hexagonal TiCl<sub>2</sub> (titanium dichloride) (No. 194) / HSE06+D3 / calculated band-gap energy: 1.5 eV
HgBe4Te4S (R3m) / r2SCAN meta-GGA / magnetic moment per atom: 0.0 μB per atom
tetragonal DyCu2Si2 (I4/mmm, No. 139) / anisotropic Eliashberg theory in r2SCAN / superconducting transition temperature from anisotropic Eliashberg theory with the r2SCAN functional: 0.0 K
trigonal ZnBe<sub>5</sub>O<sub>6</sub> (No. 157) / r2SCAN meta-GGA / magnetic moment per atom: 0.0 μB per atom
tetragonal Fe<sub>2</sub>NiPt(111) slab (No. 123) / r2SCAN meta-GGA / E<sub>surf</sub>: 2.1 J/m²
Zr4O7F (P-43m) / r2SCAN meta-GGA (remark: the magnetic order is undecided) / magnetic moment per atom: 0.1 μB per atom
hexagonal Ga<sub>3</sub>AlN<sub>4</sub> (No. 186), temperature: 300 / HSE06 hybrid DFT / lattice thermal conductivity along the most conductive direction at room temperature from the Boltzmann transport equation with HSE06: 143.62 W/m·K / mean phonon thermal conductivity κ<sub>ph</sub> at room temperature for isotopically pure material (Boltzmann transport, HSE06): 150.82 W/m·K / fraction of the scattering of heat-carrying phonons arising from four-phonon (4ph) processes in an HSE06 Boltzmann transport calculation at room temperature: 2.8 % / MFP below which phonons contribute 50% of κ<sub>lat</sub> at room temperature (HSE06, BTE): 678.1 nm / lattice thermal conductivity along the a axis at room temperature from the Boltzmann transport equation with HSE06: 139.22 W/m·K / phononic thermal conductivity κ<sub>ph</sub> parallel to the crystallographic b axis at room temperature from the BTE at the HSE06 level: 139.22 W/m·K
MnNiAs (P4/nmm) / r2SCAN meta-GGA / magnetic moment per atom: 0.0 μB per atom